Calculated properties

Sc2V2O7 in Fd-3m by r2SCAN+U → magnetic moment 0.2 Bohr magnetons per atom
Ir1 P1 Sb1 in P21/c, no. 14 by DFT-r2SCAN (remark: without LO-TO splitting) → ω_max(Γ) 461 cm⁻¹
F8 Ge3 in P21/c, no. 14 by r2SCAN+rVV10 → average on-site IFC (Ge) 294 N/m, average on-site IFC (F) 134 N/m
Al1 Li1 Na2 P2 in Cmce, no. 64, p-type carriers by r2SCAN + spin-orbit coupling → largest ratio of power factor to scattering time at 300 K 27 ×10¹⁰ W/(m K² s), largest ratio of power factor to scattering time at 600 K 49 ×10¹⁰ W/(m K² s), largest ratio of power factor to scattering time at 900 K 60 ×10¹⁰ W/(m K² s)